Computed values

a-InGaZnO$_{4}$ at a low density of 5.53 g/cm³, H atom (of a hydroxyl; nearest O at 0.981 and 1.83 Å; its O has Zn at 1.93 Å (which has 4 O), Ga at 1.96 Å (5 O)) at interstitial H (charge -1; as a hydroxyl; nearest metals Ga at 2.4 Å, Zn at 2.5 Å, Zn at 2.5 Å, Zn at 2.9 Å and Ga at 3.1 Å); HSE06 on r²SCAN geometries (remark: such values missed their lab check, which had only other elements; a learned potential made the glass; it may ionize in a larger cell; metals trap two of the electrons, and in HSE06 such forms are almost never as stable as charge +1; includes a lasting rearrangement of the glass); ²H C_Q 0.239 MHz; EFG asymmetry parameter η 0.06